ScSi (scandium silicide) (space group Pnma)
functional: r2SCAN
electrical resistivity at 300 K: 19 uOhm cm
observed: ScSi (Cmcm): resistivity = 30 μΩ cm (293 K)

HfTiCu intermetallic (space group P4/mmm)
functional: PBEsol
electrical resistivity at 300 K: 41 uOhm cm

W$_{6}$PtAl intermetallic (space group Pm$\bar{3}$)
functional: r2SCAN
electrical resistivity at 300 K: 33 uOhm cm

Ca$_{4}$PdZn intermetallic (space group P4/mmm)
functional: r2SCAN
electrical resistivity at 300 K: 16 uOhm cm

Nb3W5 (space group I-4m2)
functional: PBEsol
electrical resistivity at 300 K: 4 uOhm cm

Ru4PtAl5 (space group P4/mmm)
functional: r2SCAN
electrical resistivity at 300 K: 12 uOhm cm

HfNbPd intermetallic (space group P4/nmm)
functional: PBEsol
electrical resistivity at 300 K: 23 uOhm cm

MgHfZn (space group P4/nmm)
functional: PBEsol
electrical resistivity at 300 K: 39 uOhm cm

HfSi (hafnium silicide) (space group Cmcm)
functional: PBEsol
electrical resistivity at 300 K: 11 uOhm cm

ScIn3 (space group I4/mmm)
functional: PBEsol
electrical resistivity at 300 K: 15 uOhm cm

MoCoP (molybdenum cobalt phosphide) (space group P$\bar{6}$2m)
functional: PBEsol
electrical resistivity at 300 K: 59 uOhm cm

HfTaAl intermetallic (space group Ima2)
functional: PBEsol
electrical resistivity at 300 K: 61 uOhm cm

TiW3 (space group P2/m)
functional: PBEsol
electrical resistivity at 300 K: 11 uOhm cm

Ru$_{2}$Rh intermetallic (space group C2/c)
functional: PBEsol
electrical resistivity at 300 K: 11 uOhm cm

CaLu$_{2}$Au$_{3}$ intermetallic (space group P4/mmm)
functional: r2SCAN
electrical resistivity at 300 K: 17 uOhm cm

SrPt2ZnAl (space group I-4m2)
functional: r2SCAN
electrical resistivity at 300 K: 11 uOhm cm